[r2SCAN+rVV10] LiBaCeSe3 (Cmcm): magnetic moment per atom = 0.00 μ_B/atom
[r2SCAN+U] CeCo2CmO6 (No. 4): distance between the nearest cobalt and oxygen atoms = 1.89 Å, distance between the nearest cerium and oxygen atoms = 2.25 Å, closest curium–oxygen separation = 2.31 Å
[r2SCAN] Mg2RhPt (No. 123) (remark: metallic, and in good metals electrons carry most of the heat): K/G = 2.21, longitudinal sound velocity = 4.70 km/s, transverse sound velocity = 2.50 km/s, average sound velocity = 2.79 km/s, θD = 337 K, minimum lattice contribution to the thermal conductivity = 0.89 W m-1 K-1
[r2SCAN] Y2ZnGa (No. 123): number of electrons in occupied 4p states per Ga atom = 2.5, occupied Ga 4p band center relative to the Fermi level = -1.89 eV